Simulation summary

According to r²SCAN, FeNiB2 [Pmn21] has a heat of formation of -0.25 eV per atom.

According to r2SCAN+rVV10, orthorhombic Ag₂HgBr₄ (silver tetrabromomercurate(II)) [Cmmm] has an atomic volume of 26.6 Å³/atom.